First-principles data

* BeCN2 (P4_2/mmc): HSE calculated least direct gap 4.42 eV, density 2.15 g/cm³
* TlCrHfSe4 (P2/m): r²SCAN calculated least direct gap 0.94 eV
* Li47N11Te7 (Cm): HSE calculated least direct gap 3.15 eV
* CaWO4 (I41/amd): HSE calculated least direct gap 6.03 eV
* RbNa2Au3Bi2 (R-3m): r²SCAN+rVV10 calculated least direct gap 0.16 eV
* YNiSb (F-43m): HSE calculated least direct gap 1.50 eV
* TlBiSe2 (R-3m): HSE calculated least direct gap 0.50 eV
* TiCl3 (C2/c): r²SCAN+U+rVV10 calculated least direct gap 1.35 eV